RPBE//rev-vdW-DF2 run on reaction Ru(acac)2* + O* → Ru(acac)* + CH3C(O)2CHC(CH3)O* on Ru(10-15), acac: acetylacetonate (remark: this method puts whole depositions too far uphill) finished: energy of reaction with all species adsorbed separately = 0.85 eV